First-principles data

- Co2Ni5Ir in Immm: DFT-r2SCAN Fermi-level DOS including spin-orbit effects 1.12 per eV per atom, E_coh with spin-orbit coupling 4.74 eV/atom